Simulation summary

Calculations on K<sub>2</sub>PdSe<sub>10</sub> (space group No. 55) (using the r2SCAN-rVV10 relaxed structure) with r2SCANh yield a calculated direct band gap of 1.56 eV.

With DD-r2SCANH with spin-orbit coupling, we obtain for zircon-type YAsO4 (space group I41/amd) (on the r2SCAN structure) a calculated direct band gap of 7.78 eV.

Calculations on Cs<sub>2</sub>Sb (space group No. 62) with revPBE (remark: it relaxed far from the starting structure) yield a calculated direct band gap of 0.14 eV.

With B3LYP, we obtain for MnSiO3 (space group P21/c) a calculated direct band gap of 4.47 eV.

Measurements on BaCuSeF (P4/nmm) find a band gap of 3.0 eV (298 K, bulk sample, undoped). With mTASK, we obtain for BaCuSeF (space group P4/nmm) (on the r2SCAN structure) a calculated direct band gap of 2.44 eV.

With G₀W₀@r2SCAN, we obtain for InNaSe<sub>2</sub> (space group No. 166) (using the r²SCAN-relaxed structure) a calculated direct band gap of 2.51 eV.

Experimentally, PbS (Fm-3m) has a smallest direct gap of 0.41 eV (rocksalt, 300 K, direct). Calculations on galena (PbS) (space group No. 225) with HSE06, corrected for spin-orbit coupling yield a calculated direct band gap of 0.35 eV.

Calculations on I<sub>2</sub>Mo (space group No. 64) with HSE06, corrected for spin-orbit coupling (remark: it relaxed far from the starting structure) yield a calculated direct band gap of 2.46 eV.